* low-density a-InGaZnO$_{4}$ (ρ = 5.24 g/cm³), O atom (bonded to 3 In and 1 Zn at 1.98 to 2.23 Å), defect-free quenched configuration #1: HSE06 on r2SCAN geometries (remark: such values missed their lab check; a learned potential made the glass) NQCC C_Q for ¹⁷O -2.53 MHz